PBEsol run on potassium tungstate (I-42m, No. 121) finished: static dielectric constant = 4.0
r²SCAN run on RbMg4SbBi2 (P4/mmm, No. 123) (remark: doubtful) finished: static dielectric constant = 15.0